DFT results

Cu₂SiSeS₃ (P1) was studied in DFT-PBEsol, where its atomic volume equals 18.6 Å^3/atom.